{"compound": "Al5N5Sc", "space_group": "No. 156", "method": "r²SCAN", "density [g/cc]": 3.33, "energy relative to the most stable decomposition products [meV/atom]": 61, "cohesive energy per atom [eV atom⁻¹]": 5.72, "electronic DOS g(EF) [per eV per atom]": 0.07}
{"compound": "RbNbO3 (rubidium niobate)", "space_group": "No. 227", "method": "r²SCAN", "density [g/cc]": 4.90, "cohesive energy per atom [eV atom⁻¹]": 5.83}
{"compound": "Bi3Ir8S2Sb5Se6", "space_group": "No. 1", "method": "r²SCAN", "density [g/cc]": 11.34, "energy relative to the most stable decomposition products [meV/atom]": 12, "cohesive energy per atom [eV atom⁻¹]": 4.51}
{"compound": "Cs2Ge2Hg", "space_group": "No. 12", "method": "r²SCAN+rVV10", "density [g/cc]": 4.92, "energy relative to the most stable decomposition products [meV/atom]": 204, "cohesive energy per atom [eV atom⁻¹]": 2.18}
{"compound": "BaGeSr", "space_group": "No. 62", "method": "r²SCAN", "density [g/cc]": 4.52, "energy relative to the most stable decomposition products [meV/atom]": -15, "cohesive energy per atom [eV atom⁻¹]": 3.23}
{"compound": "Cu3ScTi", "space_group": "No. 107", "method": "r²SCAN", "density [g/cc]": 6.42, "energy relative to the most stable decomposition products [meV/atom]": 52, "cohesive energy per atom [eV atom⁻¹]": 4.23, "electronic DOS g(EF) [per eV per atom]": 0.61}
{"compound": "elpasolite Cs2NaBiF6", "space_group": "Fm-3m", "method": "r²SCAN", "density [g/cc]": 5.29, "energy relative to the most stable decomposition products [meV/atom]": -18, "cohesive energy per atom [eV atom⁻¹]": 3.86}
{"compound": "CsAg2TaTe3Se", "space_group": "Ama2", "method": "GGA-PBEsol", "density [g/cc]": 6.12, "energy relative to the most stable decomposition products [meV/atom]": 51}